Calculated properties

Li atom occupying an Ir site in amorphous Ir45Ta55, arithmetic mean over sites by RPBE on r2SCAN geometries (remark: not checked against measurements; a learned potential made the glass; only 1 site gave a value; sites were chosen for an easy hop of the host's atom) -> vacancy exchange barrier with a neighboring Ir vacancy 0.99 eV